the junction between Si and Ge₀.₄₆₈₇₅Si₀.₅₃₁₂₅, (110) orientation, at the in-plane lattice constant of Si₀.₇₅Ge₀.₂₅ was studied in HSE06 + spin-orbit coupling, where its CBO (Ge0.46875Si0.53125 − Si) equals 0.213 eV, its VBO (Si − Ge0.46875Si0.53125) equals -0.383 eV, its calculated band gap Eg of Si equals 1.05 eV and its calculated band gap Eg of Ge0.46875Si0.53125 equals 0.882 eV.

Within r2SCAN+rVV10 with HSE06 band edges, HfO₂(010) [Pbca]/scheelite-type CaZnF₄(001) is found to have a VBO (HfO₂ − CaZnF₄) of 1.49 eV and a CBO (HfO₂ − CaZnF₄) of -0.323 eV.

rock-salt MgO(100) with a trigonal TiSe₂(0001) overlayer was studied in r2SCAN+rVV10, where its smallest cross-interface atomic separation equals 3.04 Å and its interface dipole potential step ΔV equals 0.258 eV.

Within r²SCAN, Er₂AlSi₃ (No. 62) (remark: 4f moments left out) is found to have a magnetization M of 0.00 μB per atom.